{"compound": "Si(001)-2×1 with all other surface sites capped by H", "system": "band of the twist of GeH2 bonded to two Ge (one mode per cell) at the reacting site after the step Ge2H6(g) → Ge2H5* + H* (at the two atoms of one dimer (bare Ge and bare Ge)), simulation cell of 2.4 nm²", "method": "rev-vdW-DF2", "remark": "the product may have lower forms", "ω_harm [1/cm]": 601}
{"compound": "alpha-quartz SiO₂(0001) carrying 9.7 geminal silanols per square nanometre", "system": "band of the bend of OH bonded to Si (mixed with the antisymmetric Si-O stretch of OH bonded to Si; 6 modes per cell) at the reacting site before the step O-H* + HfCl4 → O-HfCl3* + HCl, simulation cell of 1.4 nm²", "method": "r2SCAN+rVV10", "remark": "such values missed their lab check in r2SCAN+rVV10", "intensity-weighted band centre (harmonic) [1/cm]": 1040, "ν̃_harm with H replaced by ²H [1/cm]": 782}
{"compound": "clean Ru(0001) surface", "system": "band of the in-plane vibration of H bonded to three Ru (mixed with the bend of CH bonded to two C and Ru; the lower in wavenumber of 2 such; 2 modes per cell) at the reacting site before the step C5H5* + H* → CpH (earlier: CpH dissociates at a bond to H), simulation cell of 1.0 nm²", "method": "rev-vdW-DF2", "remark": "such values missed their lab check in r2SCAN+rVV10", "intensity-weighted band centre (harmonic) [1/cm]": 858}
{"compound": "amorphous HfO₂ surface with 6.7 OH groups per nm²", "system": "band of the antisymmetric Hf-O stretch of O bonded to two Hf (one mode per cell) at the reacting site after the step O-HfCl3* + H2O → O-HfCl2(OH)* + HCl (earlier: HfCl4 binds at O-H and loses Cl as HCl), simulation cell of 1.2 nm²", "method": "DFT (PBEsol)", "remark": "such values missed their lab check in r2SCAN+rVV10; one small patch, and a learned potential made the glass; the product may have lower forms", "ω_harm [1/cm]": 785}